With PW91, we obtain for zinc-blende gallium phosphide (space group F-43m) (pressure: 1 GPa) an electron band mass of 0.31 m₀. Experimentally, GaP (zincblende, F-43m) at ambient pressure has an electron mass of 0.35 m_e (X minimum).
Calculations on GaB3P4 (space group P-43m) with GGA-PBE yield an electron band mass of 0.24 m₀.
Calculations on 3C-SiC (space group F-43m) (+2% uniaxial strain along [110]) with revPBE+D3(BJ) (remark: doubtful: the result may have an error that comes from the set-up or the analysis) yield an electron band mass of 0.30 m₀. In experiments on unstrained SiC (zincblende, F-43m), the electron mass is 0.31 m_e.
With DFT-LDA, we obtain for MgZnSe2 (space group P3m1) (-1.5% biaxial strain in the (0001) plane) an electron band mass of 0.13 m₀.
With GGA-PBEsol, we obtain for Al2NP (space group Pmc21) an electron band mass of 0.24 m₀.
Calculations on stishovite (SiO2) (space group P42/mnm) (-3.6% uniaxial strain along [110], other dimensions held) with GLLB-SC yield an electron band mass of 0.47 m₀. In experiments on SiO2 (amorphous), the electron mass is 0.5 m_e (film, tunnelling effective mass, thermally grown thin oxide, Fowler-Nordheim tunnelling).
With DFT-LDA, we obtain for In2ScYN4 (space group P4mm) an electron band mass of 0.27 m₀.
Calculations on zinc-blende beryllium telluride with mBJ yield an electron band mass of 0.39 m₀.